DFT results

Task: estimate the ωB97X-D3(BJ) result for the vapor-phase ligand metathesis of Pt(CH₂CHCH₂)₂ with SiCl(CH₃)₃ giving Pt(CH₂CHCH₂)Cl and Si(CH₂CHCH₂)(CH₃)₃.
Answer: ΔS_rxn at 298 K and 1 bar 41.9 J/(mol K) and change in zero-point energy on reaction -1.7 kJ/mol

Q: What does ωB97X-D3(BJ) give for the gas-phase silylation HfCl4 + Si2Cl6 → Hf(SiCl3)Cl3 + SiCl4 (remark: an atom bridges the metal and another atom in the product)?
A: The ΔS_rxn at 298 K and 1 bar is 11.1 J/(mol K) and the change in zero-point energy on reaction is -0.5 kJ/mol.

Task: estimate the ωB97X-D3(BJ) result for the gas-phase oxygen transfer Pt(CH2CHCH2)2 + N2O → PtO(CH2CHCH2)2 + N2 (remark: a species has a lower, rearranged form).
Answer: ΔS_rxn at 298 K and 1 bar 20.9 J/(mol K) and change in zero-point energy on reaction -6.1 kJ/mol

Task: estimate the ωB97X-D3(BJ) result for the gas-phase reaction TiI₄ + CH₃SH → Ti(CH₃S)I₃ + HI.
Answer: ΔS_rxn at 298 K and 1 bar 4.6 J/(mol K) and change in zero-point energy on reaction -6.5 kJ/mol

Task: estimate the PBE0-D3(BJ) result for the gas-phase reaction [In(CF3)3]2 → 2 In(CF3)3.
Answer: entropy of reaction at 298 K and 1 bar 199 J/(mol K)

Q: What does ωB97X-D3(BJ) give for the homogeneous gas reaction InF₃ + SiF₂ → In(SiF₃)F₂ (bond insertion)?
A: The ΔS_rxn at 298 K and 1 bar is -158.1 J/(mol K) and the change in zero-point energy on reaction is 9.4 kJ/mol.

Q: What does ωB97X-D3(BJ) give for the gas-phase reaction GaH(C₂H₅)₂ + H₂ → GaH₂(C₂H₅) + C₂H₆?
A: The ΔS_rxn at 298 K and 1 bar is 28.6 J/(mol K) and the change in zero-point energy on reaction is 17.0 kJ/mol.

Q: What does ωB97X-D3(BJ) give for the gas-phase reaction Rh(EtCp)(CO)2 + CH₃ ⟶ Rh(cyclo[C(CHCH₃)CHCHCHCH])(CO)₂ + CH₄, an abstraction?
A: The ΔS_rxn at 298 K and 1 bar is 0.9 J/(mol K) and the change in zero-point energy on reaction is 1.9 kJ/mol.

Q: What does ωB97X-D3(BJ) give for the gas-phase reaction Ru(acac)2(CO)2 + C6H5OH → Ru(OC6H5)(acac)(CO)2 + Hacac (second reactant: a molecular model of a phenolic hydroxyl; surface modeled: an oxidised carbon mask, or a resist; Hacac: acetylacetone (enol), acac: acetylacetonate) (remark: the new group bends back onto the metal, which a surface may not allow)?
A: The ΔS_rxn at 298 K and 1 bar is 13.0 J/(mol K) and the change in zero-point energy on reaction is -2.8 kJ/mol.

Q: What does ωB97X-D3(BJ) give for the gas-phase reaction MoH2Cp2 + Si(NH2)(OSiH3)3 → MoH(NH2)Cp2 + SiH(OSiH3)3 (second reactant: a molecular model of an amino group on oxide; surface modeled: silicon oxynitride)?
A: The ΔS_rxn at 298 K and 1 bar is -7.9 J/(mol K) and the change in zero-point energy on reaction is 3.3 kJ/mol.

Task: estimate the ωB97X-D3(BJ) result for the SiH₂N(CH₃)₂ + HF abstraction channel of the gas-phase F + SiH₃N(CH₃)₂ reaction.
Answer: ΔS_rxn at 298 K and 1 bar 15.4 J/(mol K) and change in zero-point energy on reaction -0.6 kJ/mol

Task: estimate the ωB97X-D3(BJ) result for the SiH₃N(CH₂)(CH₃) + OH abstraction channel of the gas-phase O + SiH₃N(CH₃)₂ reaction.
Answer: ΔS_rxn at 298 K and 1 bar 34.4 J/(mol K) and change in zero-point energy on reaction -14.5 kJ/mol

Task: estimate the ωB97X-D3(BJ) result for the vapor-phase ligand metathesis of AlF₃ with SnCl₄ giving AlClF₂ and SnCl₃F.
Answer: ΔS_rxn at 298 K and 1 bar 23.4 J/(mol K) and change in zero-point energy on reaction -0.4 kJ/mol

Q: What does ωB97X-D3(BJ) give for the gas-phase protolysis SiH(N(CH3)2)3 + CH3SH → Si(N(CH3)2)3(SCH3) + H2?
A: The ΔS_rxn at 298 K and 1 bar is -52.5 J/(mol K) and the change in zero-point energy on reaction is -10.5 kJ/mol.

Task: estimate the ωB97X-D3(BJ) result for the Si(OCH₂)(OCH₃)₃ + HF abstraction channel of the gas-phase F + Si(OCH₃)₄ reaction.
Answer: ΔS_rxn at 298 K and 1 bar 30.8 J/(mol K) and change in zero-point energy on reaction -13.3 kJ/mol

Q: What does ωB97X-D3(BJ) give for the gas-phase reaction Sn(OH)Cl₃ + H₂O → Sn(OH)₂Cl₂ + HCl?
A: The ΔS_rxn at 298 K and 1 bar is -2.4 J/(mol K) and the change in zero-point energy on reaction is -6.3 kJ/mol.